DFT results

formula  symmetry  theory  formation enthalpy [eV/atom]
Fe3V2O10  P-1  r2SCAN+U  -1.89
neptunium telluride NpTe₂  P4/nmm  r2SCAN+rVV10  -1.22
TiNb4Si3  I4/mcm  PBE  -0.68
ZrCCl₈  P1̄  r²SCAN  -1.14
potassium nickel molybdenum oxide K₈Ni₂Mo₃O₁₆  P1  r2SCAN+U  -1.90
nickel titanium tungsten oxide NiTiWO₆  P312  r2SCAN+U  -2.30
rhodium titanium telluride RhTi₂Te₄  P3̄m1  r2SCAN+D4  -0.68
NaReO3  R-3c  r²SCAN  -1.85
MgMnRhSn  I-4m2  r²SCAN  -0.36
half-Heusler PtHfGe  F4̄3m  r²SCAN  -1.07
lanthanum tantalum oxide LaTaO₄  Pmma  HSE06  -3.17
barium scandium molybdenum oxide Ba₂ScMoO₆  Fm3̄m  PBE  -2.83
AsHF6  Cm  r2SCAN+D4  -2.09
beryllium manganese oxide BeMn₃O₄  I4̄2m  r2SCAN+U  -2.18
Mo₃Se₃S  R3̄  r2SCAN+rVV10  -0.63
silver calcium yttrium selenide AgCa₂YSe₄  Cmmm  r²SCAN  -1.86
BaLaNbVO6  C2/m  r²SCAN  -3.20
potassium titanium oxide K₂Ti₂O₅  C2/m  r2SCAN+U  -2.90
K2W3Mo3Se6  P-6  r2SCAN+rVV10  -0.72
lithium manganese nitride Li₂MnN  P6/mmm  r²SCAN  -0.51
nickel chromium oxide NiCr₃O₆  P1  r2SCAN+U  -2.03
calcium silver bismuth sulfide Ca₂AgBiS₄  Cmmm  r²SCAN  -1.39
SnKON  P3m1  r2SCAN+rVV10  -0.82
AlSi₄C₄N  R3m  HSEsol  -0.54